When the TlAgSe(010) surface in #62 (11.5 Å thin film) is calculated with DFT-LDA (remark: doubtful: it includes the strain energy of another functional's geometry), the surface energy is 0.43 J/m2.
When the W₂TaTi(010) surface in #35 (4.6 Å thin film) is calculated with DFT (PBE), the surface energy is 2.62 J/m2.
We ran PW91 on the SnZnAsSb(112̄0) surface in #160 (8.5 Å thin film) (remark: doubtful: it includes the strain energy of another functional's geometry) and found that its surface energy is 0.47 J/m2.
We ran revPBE on the hexagonal Pd₂Si(101̄0) surface (22.4 Å thin film) (remark: doubtful: it includes the strain energy of another functional's geometry) and found that its surface energy is 1.37 J/m2.
We ran MACE-MPA-0 (machine-learned potential) on the YLuO₃(112̄0) surface in #156 (3.6 Å thin film) and found that its surface energy is 1.26 J/m2.
We ran DFT (PBE) on the (11-20) surface of SrGe2 in P-3m1 (10.5 Å film) and found that its surface energy is 0.57 J/m2.
We ran r2SCAN meta-GGA on the NaCl-type LuN(001) surface (14.3 Å thin film) (remark: doubtful: it includes the strain energy of another functional's geometry) and found that its surface energy is 1.35 J/m2.
We ran DFT (PBEsol) on the InTi₂C MAX phase(112̄0) surface (6.2 Å thin film) and found that its surface energy is 2.42 J/m2.